NbHfC$_2$ (space group R$\bar{3}$m), (11$\bar{2}$0) biaxial strain, ε = +3%
functional: r²SCAN
mean Fermi velocity: 6.340 10⁵ m/s
Drude plasma energy (mean over directions): 5.730 eV
resistivity times mean free path, ρλ (mean over directions): 10.44 10⁻¹⁶ Ω m²
energy relative to the unstrained cell: 38.34 meV/atom
mean in-plane stress, positive in tension: 16.62 GPa

Au$_3$RhTi$_4$ (space group I4/mmm)
functional: PBEsol+DMFT
largest lasting moment of a d shell in the paramagnet: 0.332 μB
largest instantaneous moment of a d shell: 1.673 μB
mass enhancement of the quasiparticles: 1.325

RhSrGe$_3$ (space group I4mm)
functional: HSE
density of states within about 0.2 eV of the Fermi level: 0.280 states/eV per atom
shear modulus (Hill average): 39.12 GPa
Young's modulus (Hill average): 102.4 GPa
elastic constant C11: 141.3 GPa
elastic constant C12: 52.07 GPa
elastic constant C13: 66.02 GPa

cesium cyanide (space group Pmmn)
functional: r²SCAN+D3(BJ)-ATM
static dielectric constant: 5